First-principles data

formula & space group & functional & calculated max. energy gap near E$_F$ [eV] & calculated energy gap between occupied and unoccupied states [eV] \\
\hline
In$_7$GaP$_6$Sb$_2$ & Cm, No. 8 & HSE06 hybrid DFT & 0.960 & 0.960 \\